Formula, Symmetry, Case, Theory, Remark, Result, experimental value
triclinic SeS, No. 1, "Cl dopant on a Se site (site 1 of 3), 1 of 12 replaced", evGW@r²SCAN, doubtful, calculated widest band gap in the vicinity of the Fermi level 1.516 eV, -
cubic Cs₂KIrBr₆, No. 225, -, SCAN0, -, calculated widest band gap in the vicinity of the Fermi level 4.121 eV; calculated highest occupied to lowest unoccupied eigenvalue gap 4.121 eV, -
triclinic Mo₂RuSe₄, No. 2, -, PBEsol, -, calculated widest band gap in the vicinity of the Fermi level 0.341 eV; calculated highest occupied to lowest unoccupied eigenvalue gap 0.341 eV, "Mo2RuSe4 (Chevrel phase, R-3): band gap 1.3 eV"
tetragonal BeAg₂SnSe₄, No. 121, "Zn dopant on a Be site, 1 of 4 replaced", HSEsol, -, calculated widest band gap in the vicinity of the Fermi level 0.632 eV; calculated highest occupied to lowest unoccupied eigenvalue gap 0.632 eV, -
rhombohedral ordered AgSn₀.₅Ge₀.₅Br₃, No. 146, -, BLYP, -, calculated widest band gap in the vicinity of the Fermi level 2.170 eV; calculated highest occupied to lowest unoccupied eigenvalue gap 2.170 eV, -
hexagonal Ca₂NI, No. 194, "neutral Ca vacancy, supercell size: 32 atoms", HSE06, -, calculated widest band gap in the vicinity of the Fermi level 1.854 eV; calculated highest occupied to lowest unoccupied eigenvalue gap 0.157 eV; total magnetization of the cell 2 μ_B; maximum spin magnetic moment on a single atom 0.439 μ_B, -
rhombohedral SnSi₆C₇, No. 146, "neutral native C interstitial, supercell size: 28 atoms", LAK, -, calculated widest band gap in the vicinity of the Fermi level 1.145 eV; calculated highest occupied to lowest unoccupied eigenvalue gap 0.618 eV, -
rhombohedral Sc₆IrO₁₂, No. 148, "neutral Ir on the Sc site, supercell size: 38 atoms", HSE12, doubtful, calculated widest band gap in the vicinity of the Fermi level 1.602 eV, -
HfSnO4, Pmmm, -, r²SCANh, -, calculated widest band gap in the vicinity of the Fermi level 3.636 eV; calculated highest occupied to lowest unoccupied eigenvalue gap 3.636 eV, -
AgInTe2, I-42d, -, DD-r²SCANH, -, calculated widest band gap in the vicinity of the Fermi level 1.040 eV; calculated highest occupied to lowest unoccupied eigenvalue gap 1.040 eV, band gap 1.0 eV (approximate)
orthorhombic H₂NiC₂N₄, No. 58, -, HSE06, -, calculated widest band gap in the vicinity of the Fermi level 3.951 eV; calculated highest occupied to lowest unoccupied eigenvalue gap 3.951 eV; maximum spin magnetic moment on a single atom 1.702 μ_B, -
monoclinic Li₃HTeO₄, No. 11, "neutral Te vacancy, supercell size: 36 atoms", GW (G₀W₀@r²SCAN), -, calculated widest band gap in the vicinity of the Fermi level 4.503 eV; calculated highest occupied to lowest unoccupied eigenvalue gap 4.503 eV, -
stannite Cu₂ZnGeS₄, No. 121, "In dopant on a Ge site, 1 of 5 replaced", PBEsol, -, calculated widest band gap in the vicinity of the Fermi level 0.408 eV; calculated highest occupied to lowest unoccupied eigenvalue gap 0.000 eV, "undoped Cu2ZnGeS4 (stannite, I-42m): band gap 2.25 eV (300 K, direct)"
BaLa2O4, Cmcm, "P substituting for O (next to 2 Ba and 2 La), 6.25% P", HSE06, doubtful, calculated widest band gap in the vicinity of the Fermi level 1.214 eV, -
rutile SnO2, P42/mnm, -, r2SCAN, -, calculated widest band gap in the vicinity of the Fermi level 1.734 eV; calculated highest occupied to lowest unoccupied eigenvalue gap 1.734 eV, band gap 3.5 eV (approximate)
cubic NaMgIrH₆, No. 216, "neutral H vacancy, supercell size: 36 atoms", HSE06, -, calculated widest band gap in the vicinity of the Fermi level 1.430 eV; calculated highest occupied to lowest unoccupied eigenvalue gap 1.079 eV; total magnetization of the cell 1 μ_B; maximum spin magnetic moment on a single atom 0.357 μ_B, -